HSE06@PBE run on CaCdBr4 in P2/m, monoclinic, [001] axis strained by +3%, remaining dimensions unchanged finished: theoretical smallest direct gap = 4.066 eV